Crystal & Symmetry & System & Theory & Remark & Result \\
\hline
TaVWRu & P4mm & -4.5% uniaxial strain along [110] & PBEsol & - & calculated band gap 0.00 eV \\
ScIn$_4$N$_5$ & I-4m2 & - & HSE06 & - & calculated smallest direct gap 1.269 eV \\
CaAl$_2$Te$_4$ & P4/nbm & -0.5% biaxial strain in the (001) plane & r²SCAN & - & strain normal to the (001) plane 0.183 % \\
CuInC4N4 & P-43m & - & PBEsol & - & calculated smallest direct gap 3.335 eV \\
CdZnAl$_2$In$_2$O$_8$ & Cm & - & PBEsol & - & electron effective mass 0.24 electron masses \\
Sr$_2$Mg$_4$Pt$_2$SnPb & Amm2 & - & r²SCAN & - & volume 25.0 Å³ per atom \\
AlCoRhNi & Pmmm & - & PBEsol & - & Poisson's ratio (Hill average) 0.342; longitudinal speed of sound in a polycrystal 5.855 km/s; transverse speed of sound in a polycrystal 2.871 km/s; elastic Debye temperature 420.2 K \\
InGa$_4$As$_5$ & R3m & - & rev-vdW-DF2 & doubtful: it includes the strain energy of another functional's geometry & formation energy -0.25 eV per atom \\